Simulation summary

Li2LaCu9 (P4/mbm), (221) surface; DFT-r2SCAN; adsorption energy E_ads of H at the r2SCAN level: -0.54 eV; adsorption energy E_ads of S at the r2SCAN level: -2.53 eV; r2SCAN-calculated ΔΔE_ads(H − S): 1.99 eV
Nb₁₀C₇(151) slab (C2/m, no. 12); RPBE; E_ad of O using RPBE: -2.228 eV
Sr₂₂Nb₁₀O₄₇ (P1, no. 1); DFT-r2SCAN; bulk modulus K: 91 GPa
Mg₂ZnSe₂S (Cmc2₁, no. 36); G0W0 with spin-orbit coupling; calculated band gap: 4.2 eV